First-principles data

Ba2Mn3AsP3 (space group Imm2, No. 44), transition: Néel; r2SCAN fit to orders; Curie-Weiss temperature by the fit to orders -2545 K; magnon bandwidth by the fit to orders 206 meV
LiCrTcO4 (space group Cmc21, No. 36), transition: Néel; r2SCAN+U fit to orders; Curie-Weiss temperature by the fit to orders -416 K